First-principles data

- InCl2Br (C2/m): HSE06+D3 calculated min. direct gap 4.593 eV